| formula | symmetry | functional | bulk elastic modulus [GPa] |
|---|---|---|---|
| ScNbO4 | Cmcm | r²SCAN | 80 |
| Ac2Mg2O5 | Ima2 | r2SCAN+U | 127 |
| ZnGa2SiP4 | I-42m | r²SCAN | 91 |
| SeS3 | P21 | r²SCAN | 6 |
| LuHf2TaC4 | R-3m | r²SCAN | 234 |
| Ti2Ir2SnTe | I-42d | r²SCAN | 164 |
| NaNi2AlO6 | P2/m | r2SCAN+U+rVV10 | 70 |
| VWO5 | C2/m | r2SCAN+U+rVV10 | 143 |
| ordered GaGeSe0.5S0.5 | R3m | r2SCAN+rVV10 | 40 |
| LuScN2 | R-3m | r²SCAN | 198 |
| Y9Bi2RuSe6 | R-3 | r2SCAN+rVV10 | 69 |
| Sc4ZrN4 | C2/m | r²SCAN | 177 |
| NaSrZnSiC6 | P3m1 | r²SCAN | 91 |
| PbZn2Re2TeO14 | P-31c | r2SCAN+rVV10 | 56 |
| Ni3Sn2Ir4Te6 | P-3m1 | r2SCAN+rVV10 | 113 |
| Na2Sc6S9 | P-31m | r²SCAN | 54 |